## thermal ALD of Rh on the Rh(111) surface from cyclopentadienylrhodium dicarbonyl and H2O2, doses: 10 Pa for 2 s then 100 Pa for 10 s, with 5 s purges
a mean-field microkinetic model on r2SCAN+rVV10//rev-vdW-DF2 (worse than guessing on published processes) results
remark: this model missed its lab check; depends on steps whose barriers are unknown; the model has no sink for the precursor's carbon, so any that stays limits growth; the slab's lower magnetic state isn't used; no growth of Rh, with solid C favoured; that may be false, as this functional puts deposition too far uphill; a gap in growth may be false, as a full layer can jam in the model
net Rh growth per cycle (100 °C): 0.010 atoms/nm²